Simulation summary

At the ωB97M-V/SMD//B3LYP-D4 with no outer waters level, the neutral complex [Ge(C2O4)(H2O)] in water (distorted trigonal pyramidal, singlet, ligand bound by 2 carboxyl O; ligand, in any protonation state: oxalate) shows a Wiberg bond order from Ge to the ligand's carboxyl O of 0.57 and a Wiberg bond order from Ge to water of 0.44.